Q: What does r2SCAN+rVV10 give for EuLu2Te4 in P2/m?
A: The atomic volume is 34.0 Å³ per atom.